Simulation summary

Calculations on Al₄Ga₄Fe₄Sc [I4/mmm, no. 139] with DFT-PBEsol yield an a-axis resistivity at 300 K of 19 μΩ cm and a resistivity ρc at T = 300 K of 39 μΩ cm. Calculations on GaRhTh [P-62m, no. 189] with PBEsol with spin–orbit coupling yield an a-axis resistivity at 300 K of 58 μΩ cm and a resistivity ρc at T = 300 K of 31 μΩ cm. Calculations on Al₂CoMn [P4/mmm, no. 123] with DFT-PBEsol yield an a-axis resistivity at 300 K of 10 μΩ cm and a resistivity ρc at T = 300 K of 9.1 μΩ cm. Calculations on NiTiAs [Pnma, no. 62] with DFT-r2SCAN yield an a-axis resistivity at 300 K of 74 μΩ cm, a ρb(300 K) of 140 μΩ cm and a resistivity ρc at T = 300 K of 100 μΩ cm. With DFT-r2SCAN, we obtain for GaPdLa [Pnma, no. 62] an a-axis resistivity at 300 K of 78 μΩ cm, a ρb(300 K) of 68 μΩ cm and a resistivity ρc at T = 300 K of 97 μΩ cm. Calculations on Co₂YB₂ [I4/mmm, no. 139] with DFT-r2SCAN yield an a-axis resistivity at 300 K of 15 μΩ cm and a resistivity ρc at T = 300 K of 9.6 μΩ cm. With DFT-r2SCAN, we obtain for Ni₃SrGe₂ [P6₃/mmc, no. 194] an a-axis resistivity at 300 K of 8.6 μΩ cm and a resistivity ρc at T = 300 K of 220 μΩ cm. With DFT-r2SCAN, we obtain for TmCu2Ge2 [I4/mmm] an a-axis resistivity at 300 K of 12 μΩ cm and a resistivity ρc at T = 300 K of 16 μΩ cm. With DFT-r2SCAN, we obtain for In₆PdBa [P4/mmm, no. 123] an a-axis resistivity at 300 K of 13 μΩ cm and a resistivity ρc at T = 300 K of 38 μΩ cm. With PBEsol with spin–orbit coupling, we obtain for InNiTh [P-62m, no. 189] an a-axis resistivity at 300 K of 76 μΩ cm and a resistivity ρc at T = 300 K of 40 μΩ cm. With DFT-r2SCAN, we obtain for AuMg₂Ca [Cmcm, no. 63] an a-axis resistivity at 300 K of 11 μΩ cm, a ρb(300 K) of 19 μΩ cm and a resistivity ρc at T = 300 K of 12 μΩ cm. Calculations on WAlB [Cmcm] with PBEsol with spin–orbit coupling yield an a-axis resistivity at 300 K of 14 μΩ cm, a ρb(300 K) of 67 μΩ cm and a resistivity ρc at T = 300 K of 25 μΩ cm.